Computed values

r2SCAN+rVV10 gives a (110)-oriented surface of Al11O15N [P1] (remark: may be polar) a surface formation energy of 1.97 J/m². DFT-r2SCAN gives Au2BaSiSe4 [I222] a formation energy from the elements of -0.87 eV atom⁻¹.